With DFT-LDA, we obtain for a neutral F interstitial in SrCaGa4O8 (Imm2) (28-atom cell) a M_tot per cell of 0.999 μ_B and a maximum site-projected spin moment of 0.686 μ_B.
Calculations on Sr substituting for V in VPt3 (Pm-3m) (1 in 8) with DFT (r2SCAN) (remark: doubtful) yield a M_tot per cell of 7.854 μ_B.